Simulation summary

When Al4 Ta1 Ti2 in I4/mmm is calculated with PET-MAD-S 1.6 (machine-learned potential), the volume per atom is 16 A^3/atom.
We ran LDA on Br1 I2 Sc1 in C2/m and found that its volume per atom is 33 A^3/atom.